Computed values

Within HSE, the FLuS(112̄0) surface in R3̄m, rhombohedral (5.8 Å slab) is found to have a surface energy σ of 0.90 J/m2.

A Ga atom occupying an Al lattice site in Ag₇Al in Fm3̄m, cubic (1 in every 4 substituted) was studied in BEEF-vdW (remark: doubtful: it includes the strain energy of another functional's geometry), where its energy of substitution equals 0.09 eV.

Within mBEEF, the CsI₃V(101̄0) surface in P6₃/mmc, hexagonal (13.8 Å slab) (remark: not the ground state; doubtful: it includes the strain energy of another functional's geometry) is found to have a surface energy σ of 0.09 J/m2.

As substituting for N (next to 3 In and 1 Sc) in Sc2In3AlN6 in P31m (1 in 18) was studied in DSH, where its calculated largest gap near EF equals 2.016 eV and its calculated occupied-unoccupied gap equals 2.016 eV.

Within HSE, an As atom occupying a Te lattice site (site 2 of 2) in Ba₄SeTe₃ in Pmmm, orthorhombic (1 in every 12 substituted) is found to have a cell parameter a of 4.862 angstrom, a lattice parameter b of 6.948 angstrom, a unit cell dimension c of 9.857 angstrom, an average distance from the dopant site to its 6 nearest neighbors of 3.416 angstrom and a ΔV/V (per-atom volumes) of -0.738 %.

Within r²SCAN, a neutral C interstitial in Ca₂GaIn₈ in P4/mmm, tetragonal (33-atom cell, μi = μi(pure element)) is found to have an E_f of 2.31 eV.

Within PET-MAD-S 1.6 (machine-learned potential), an In atom occupying a Sn lattice site (next to 1 Ge, 1 Si and 2 Sn) in Ge₃Si₂Sn₃ in Pm, monoclinic (1 in every 12 substituted) is found to have an energy of substitution of 0.16 eV.

the BNi₃(100) surface in I4̄, tetragonal (8.3 Å slab) was studied in SOGGA, where its calculated band gap equals 0.00 eV. Measurements on bulk BNi3 (Pnma) find a band gap of 0 eV (a metal, no gap).

Within GGA-PBEsol, a neutral B interstitial in Hf3MnIr2 in P4/mmm (24-atom cell) is found to have a D(E) averaged from about 0.4 eV below to about 0.4 eV above EF of 0.548 states/eV per atom.

A neutral Al-on-Zn antisite in LaZnAl in Pnma (24-atom cell) was studied in GGA-PBEsol, where its D(E) averaged from about 0.4 eV below to about 0.4 eV above EF equals 0.615 states/eV per atom.

Within r²SCAN, Ga substituting for Hg (next to 4 Te) in CdHg2STe2 in Imm2 (1 in 10) is found to have a cell parameter a of 4.475 angstrom, a lattice parameter b of 4.521 angstrom, a unit cell dimension c of 18.89 angstrom, an average distance from the dopant site to its 4 nearest neighbors of 2.663 angstrom and a ΔV/V (per-atom volumes) of -0.331 %.

Hf3S2SeTe3 in P31m was studied in rVV10, where its volume equals 27.6 Å³ per atom.

A Hf atom occupying a Zr lattice site in LaTe₃Zr in C2/m, monoclinic (1 in every 6 substituted) was studied in GGA-PBEsol, where its energy of substitution equals 0.33 eV.

A neutral missing S atom (site 4 of 4) in Hf₂PtS₄Se₂ in P3m1, trigonal (36-atom cell, μi = μi(pure element)) was studied in vdW-DF2 (remark: doubtful: it includes the strain energy of another functional's geometry), where its E_f equals 4.27 eV.

ZnAuAg3 in Cm was studied in HSE12s (remark: doubtful: it includes the strain energy of another functional's geometry), where its enthalpy of mixing ΔH_mix from the C2/m end members Au₂Ag₃ and Zn₂Ag₃ equals -26.78 meV per atom.

Ga₂PoTe₃Zn in Cm, monoclinic was studied in PET-MAD-S 1.6 (machine-learned potential), where its polycrystalline shear modulus in the Voigt-Reuss-Hill approximation equals 21.23 GPa, its E_Hill equals 52.69 GPa, its highest zone-center phonon frequency of the computed cell equals 219.1 cm⁻¹, its enthalpy of mixing ΔH_mix from the Fmm2 end members ZnGa₂Po₄ and ZnGa₂Te₄ equals 8.058 meV per atom, its VRH Poisson's ratio equals 0.241 and its vL (polycrystal) equals 3.200 km/s.

A Fe atom occupying a Cu lattice site in Cu₄InMg in F4̄3m, cubic (1 in every 16 substituted) was studied in r²SCAN, where its cell parameter a equals 7.000 angstrom, its average distance from the dopant site to its 6 nearest neighbors equals 2.471 angstrom and its ΔV/V (per-atom volumes) equals 0.599 %.

The (0001) surface of MoPd2 in R-3m (6.7 Å film) was studied in rVV10, where its surface energy σ equals 1.34 J/m2.

Within r²SCAN, Lu substituting for Sn in SnS2 in I41/amd (1 in 8) is found to have an energy of substitution of -2.79 eV.

Neutral interstitial Pt in B₂Ba₂CaPt₇ in C2/m, monoclinic (36-atom supercell) was studied in rev-vdW-DF2, where its D(E) averaged from about 0.4 eV below to about 0.4 eV above EF equals 0.292 states/eV per atom.

Within HSE, a neutral H interstitial in Sc2PBi in R-3m (28-atom cell) is found to have a D(E) averaged from about 0.4 eV below to about 0.4 eV above EF of 0.240 states/eV per atom.

A sheet of MgCd2Cl6 was studied in PBEsol+D3, where its calculated largest gap near EF equals 4.297 eV and its calculated occupied-unoccupied gap equals 4.297 eV.

Within HSE, a Ti atom occupying a Zr lattice site (site 2 of 2) in CaN₆Sc₂Zr₃ in P1̄, triclinic (1 in every 9 substituted) is found to have a D(E) averaged from about 0.4 eV below to about 0.4 eV above EF of 0.181 states/eV per atom.

A neutral H interstitial in BaSrMg4 in F-43m (24-atom cell, from the pure elements) was studied in GGA-PBEsol, where its E_f equals -0.38 eV.